the reaction MoCp(CO)2(NO)* → Mo(cyclo[CCHCHCHCH])(CO)2(NO)* + H* on Mo(321) precovered with 10.8 H per nm², 1.67 nm² cell by optB88-vdW//rev-vdW-DF2 (remark: the same calculation in rev-vdW-DF2 missed its lab check on clean surfaces' barriers) => transition-state energy referenced to the vapor-phase reactant -2.66 eV, coverage-induced shift of the transition-state energy from its clean-surface value, both relative to the gas phase 2.09 eV